Calculated properties

Q: What does LAK on r²SCAN geometries give for an O atom (neighbours Zn at 1.92 Å (which has 3 O), In at 2.14 Å (5 O), Zn at 2.25 Å (4 O), In at 2.37 Å (3 O); 2.11 Å from the defect) at an O vacancy holding one H (charge -1; as H on metal; the missing O was bonded to 1 In, 1 Ga and 1 Zn; nearest metals Zn at 1.6 Å, Ga at 2.1 Å, In at 2.7 Å, In at 3.6 Å and In at 3.7 Å) in a-InGaZnO$_4$ at a low density of 5.24 g/cm³ (remark: such values missed their lab check; a learned potential made the glass; metals trap two of the electrons, and in HSE06 such forms are almost never as stable as charge +1; includes a lasting rearrangement of the glass)?
A: The quadrupole coupling C_Q of ¹⁷O is -2.85 MHz and the field-gradient asymmetry η is 0.85.